When CsKAg2Te2 [P-3m1] is calculated with revPBE0+SOC, the theoretical band gap is 2.07 eV.
We ran PBEsol+DMFT on ScRu2P2 [I4/mmm] and found that its theoretical band gap is 0.00 eV.
We ran hybrid DFT (HSE06) on Cd2NH [R-3m] (on the lattice of Ca2NH) and found that its theoretical band gap is 0.00 eV.
When YCuSnS3 [P21/m] is calculated with HSEsol, the theoretical band gap is 1.90 eV.